a (101)-oriented B2 Fe2 Gd1 surface (I4/mmm) (film thickness 10.0 Å) was studied in rev-vdW-DF2+U+SOC, where its work function φ equals 5.02 eV.
Within DFT (PBEsol), the (100) surface of SrNbIr (P4/nmm) (9.1 Å film) is found to have an E<sub>surf</sub> of 1.44 J m-2.
A Cu-on-Ir substitution (Cu<sub>Ir</sub>) (next to 4 Ir and 8 Ta) in Ir4 Ta3 W1 (Pmmm) (1-in-16 replacement) was studied in HISS, where its electronic DOS in a window of about ±0.4 eV centered on the Fermi energy equals 0.421 states/eV per atom.
Hf substituting for Ta (3-fold site) in Ta3AlC2 (P63/mmc) (1 in 24) was studied in DFT (PBEsol), where its substitution energy equals -0.33 eV.